DFT results

A C atom (in C4H12NOSi; bonded to 3 H and N; one of 2 alike) of the adsorbed product of the step O-SiMe2(NMe2)* + N2O → O-SiMe(NMe2)(OMe)* + N2 (earlier: SiMe2(NMe2)2 binds at O-H and loses NMe2 as HNMe2) on α-cristobalite SiO2(101) surface with 4.9 single silanol groups per nm² (coverage 0.61 per nm²) was studied in r²SCAN ΔSCF on r²SCAN+rVV10 geometries (remark: its lab check passed, but had no case like this; the product may have lower forms), where its binding energy Eb of the carbon 1s level with respect to the vacuum level of the surface without adsorbates (calibrated to one measured line) equals 291.36 eV.